Calculated properties

## silver plumbite in C2/c, #15, -3% equibiaxial strain in (001)
DFT (PBE) results
remark: doubtful
mh* (harmonic average over directions): 1.034 mₑ

## Al₂GeSiO₇ in Cm, #8, -0.75% equibiaxial strain in (001)
PET-OMat-S (machine-learned potential) results
atomic volume: 10.7 Å³ per atom

## CoNiZnSn in P4mm, -1.2% biaxial strain in the (001) plane
DFT (PBEsol) results
average DOS within approximately ±0.2 eV of the Fermi level: 0.555 states/eV per atom
spin polarization around the Fermi energy: 0.09 %
largest local spin magnetic moment μ_spin: 0.675 μ_B

## ZrSn₃O₈ in P4̄m2, #115
DFT (PBEsol) results
calculated E_gap: 1.75 eV

## AuScCl₄ in C2/m, #12, at 6 gigapascals
PBE+D3(BJ) results
wavenumber of the lowest-lying optical phonon at the Brillouin zone centre (negative if imaginary): -44.60 cm⁻¹

## zirconium diselenide in P4₂/nmc, #137
DFT-LDA results
calculated E_gap: 0.39 eV
experiment: ZrSe2 (C6 (CdI2 type), P-3m1): optical gap 1.2 eV (298 K)

## NaLiBi2O6 in R32
revTPSS results
calculated Eg (direct): 0.685 eV

## GaSc₆InN₈ in C2/m, #12
DFT (PBEsol) results
atomic volume: 11.2 Å³ per atom